Simulation summary

cation-codoped polar orthorhombic ZrO$_{2}$ containing Mg (3.12% of cation sites) and Ta (6.25% of cation sites) (stress-free, one quasi-random Zr29Ta2MgO64 cell) was studied in HSE06 hybrid DFT (remark: not checked against measurements), where its orientationally averaged ε$_{∞}$ equals 4.68.